Simulation summary

Within Boltzmann equation in r2SCAN+rVV10, In2SnTe (I-42d) is found to have a fractional contribution of intermode tunnelling to κph at T = 300 K from the phonon Boltzmann equation in r2SCAN of 2.00 %, a lattice thermal conductivity anisotropy ratio κ_max/κ_min at 300 K (BTE, r2SCAN) of 1.13, a minimum principal component of κph(300 K) from the BTE at the r²SCAN level of 3.66 W/m·K, an average relative linewidth ⟨Γ/ω⟩ at 300 K from the r2SCAN phonon Boltzmann equation of 2.00 % and a lattice thermal conductivity (κxx + κyy + κzz)/3 at 300 K (r2SCAN, BTE) of 3.97 W/m·K. Ag2HgSiTe4 (I-42m) was studied in r2SCAN+rVV10, where its phonon thermal conductivity κph in the direction where it is highest, from the Boltzmann equation with r2SCAN at 300 K equals 0.51 W/m·K.